Simulation summary

| Compound | System | Theory | Remark | Distance between the attacked and leaving S atoms [Å] | S–Cl_mol distance at the attacked S [Å] | Distance between the Cl of the molecule and the transferred H [Å] | Distance of the transferred hydrogen atom from the leaving sulfur atom [Å] |
|---|---|---|---|---|---|---|---|
| vitreous GeS2 | reaction S-S + HCl → S-Cl + H-S of one molecule with one S-S bond, at one 2.06 Å bond picked as typical, with the attacked S bonded to 1 S and 1 Ge, and the leaving S to 1 S and 1 Ge at an angle of 95° to the bond, with the molecule beside it, before it reacts | r²SCAN+rVV10 | a learned potential made the glass | 2.06 | 3.65 | 1.29 | 3.75 |